Calculated properties

triclinic SnGe4CSi2 in P1 / DFT-LDA (remark: doubtful: it includes the strain energy of another functional's geometry) / energy of mixing from SnGe5Si2 and SnC5Si2 in the I-4 structure: 76.20 meV/atom